Simulation summary

[SOGGA] Co2FeScC in P4/mmm: average DOS within approximately ±0.4 eV of the Fermi level = 0.675 states/eV per atom, spin polarization ratio near the Fermi energy = -25.76 %, maximum atom-resolved spin moment = 0.505 μ_B
[r2SCAN] MgCdZn5O7 in R3m: heat of formation = -1.7 eV per atom
[LDA] Ti2K2F4BrCl3 in I4mm (remark: doubtful: it includes the strain energy of another functional's geometry): mixing energy relative to KTiF2Cl2 and KTiF2Br2 in the P4/mmm structure = 2.260 meV atom⁻¹
[PET-MAD-S 1.6 (machine-learned potential)] ordered MgLaAuSi1.5Ge0.5 in C2: bulk elastic modulus = 82 GPa
[LDA] Ca2Zn2Al in Immm (remark: doubtful: it includes the strain energy of another functional's geometry): heat of formation = -0.3 eV per atom
[PBEsol] LaTeF in P63/mmc: hole effective mass mh* harmonically averaged over directions = 0.363 m_0, G_Hill = 41.44 GPa, E_Hill = 105.2 GPa, elastic stiffness coefficient c11 = 138.6 GPa, elastic stiffness coefficient c12 = 65.02 GPa
[HSE06+D3] Kr (krypton) in Pm-3n, at a pressure of 1.5 GPa (remark: without LO-TO splitting): highest-frequency Γ mode without LO–TO splitting = 108 cm⁻¹
[PBEsol] Al3Cu2Mg in P4/mmm: heat of formation = -0.1 eV per atom